## RuCl2(CO)3 on Zn-precovered Ru(0001) (15.7 Zn/nm²), A = 1.59 nm²
rev-vdW-DF2 results
remark: it may split as it lands
shortest bond from adsorbate Ru to surface Zn: 2.75 Å
shortest bond from adsorbate Cl to surface Zn: 2.39 Å
longest Ru-C bond length within the adsorbate: 1.95 Å
longest C-O bond length within the adsorbate: 1.16 Å
Ru-Cl bond length within the adsorbate: 2.49 Å